Computed values

When C4H12F2CuN20 in P4nc is calculated with HSE06+D3(BJ), the bulk modulus is 25 GPa.
We ran rVV10 on fluorite-type magnesium difluoride in Fm-3m and found that its bulk modulus is 113 GPa. Experiment gives MgF2 (rutile, P42/mnm) a bulk modulus of 100.13 GPa (single crystal, 293 K, isothermal, Hill average from single-crystal constants, ultrasonic pulse).
When HfSnSeTe3 in Pm is calculated with r2SCAN+rVV10, the bulk modulus is 25 GPa.
When potassium lutetium sulfide in R-3m is calculated with CHGNet 0.3.0 (machine-learned potential), the bulk modulus is 40 GPa.
We ran r2SCAN on rock salt hafnium(III) nitride in Fm-3m and found that its bulk modulus is 292 GPa. In the lab, it shows a bulk modulus of 260 GPa.
We ran PBEsol on Ni5S in C2/m and found that its bulk modulus is 208 GPa.
We ran r2SCAN on CsFe2Bi2 in I4/mmm and found that its bulk modulus is 37 GPa.
We ran PBEsol on Hf3Zr2WN6 in P3m1 and found that its bulk modulus is 285 GPa.
When LaRu2FeO6 in R3 is calculated with PET-OMat-S (machine-learned potential), the bulk modulus is 169 GPa.
When MgZr4N5 in Immm is calculated with PET-MAD-S 1.6 (machine-learned potential), the bulk modulus is 216 GPa.
We ran PET-MAD-S 1.6 (machine-learned potential) on In3Ga2Sb5 in C2/m and found that its bulk modulus is 53 GPa.
When ordered Cd0.5Hg0.5S0.5Se0.5 in P3m1 is calculated with PBEsol, the bulk modulus is 55 GPa.
When BaYCu2Pb2 in P-3m1 is calculated with PET-OMat-S (machine-learned potential), the bulk modulus is 46 GPa.
When W5MoN6 in P3m1 is calculated with MACE-MPA-0 (machine-learned potential), the bulk modulus is 190 GPa.
When TiFeGa in I4mm is calculated with PET-OMat-S (machine-learned potential), the bulk modulus is 127 GPa.
When Na2Sb2TeSe3 in P1 is calculated with PET-OMat-S+D3(BJ) (machine-learned potential), the bulk modulus is 25 GPa.